crystal	system	functional	remark	reverse barrier referenced to the products adsorbed separately [eV]
the reaction Si3H8* → SiH3SiHSiH3* + H* on Ni/Si-terminated NiSi(111) precovered with 1.3 iPr-amd per nm²	1.54 nm² cell, iPr-amd: N,N'-diisopropylacetamidinate	rev-vdW-DF2	this method missed its lab check on clean surfaces' barriers; an adsorbed state may be short-lived; a lower path, on which other bonds change too, may exist	1.61
decomposition of surface-bound H2O to surface-bound OH and H on Mo(110) with 4.5 coadsorbed N(CH3)2 per nm²	1.12 nm² cell	RPBE//rev-vdW-DF2	the layer rearranges into a higher form than its reference, and a lower one may exist	1.69